Calculated properties

We ran PBEsol on r2SCAN geometries on the model's only Mo atom bonded to six Mo and two O in the electrode in a stack of amorphous SiO2 layer between (110)-oriented molybdenum electrodes with an additional 1.8 oxygen atoms per square nanometre (remark: atoms' shifts narrowly missed their lab check; one small model of the interface; the stack has a lower, rebuilt form) and found that its initial-state Mo 3d core-level shift relative to the average line inside the electrode is 0.30 eV.